Computed values

formula & space group & case & functional & B$_0$ [GPa] & expt. \\
\hline
NaCl-type calcium selenide & - & - & PBEsol & 52 & bulk modulus 51 GPa \\
rhombohedral MgCdGe$_2$O$_6$ & R3 & - & PET-OMAD-S (machine-learned potential) & 164 & - \\
trigonal In$_2$GaN$_3$ & P$\bar{3}$m1 & +2% biaxial strain in the (0001) plane & PBEsol & 167 & - \\
GaAlBP3 & P3m1 & - & PET-OMat-S (machine-learned potential) & 95 & - \\